* Na2Si4O9 (P21/c), element: Si: an NMR calculation (GIPAW in r2SCAN-L, calibrated on measured shifts) site-averaged δ_iso(²⁹Si) -97 ppm